Computed values

Compound	Space group	Theory	Alloy formation enthalpy from the I-42d parent compounds ZnSiP2 and ZnSiAs2 [meV atom⁻¹]
Zn2Si2As3P	C2	mBEEF	4.316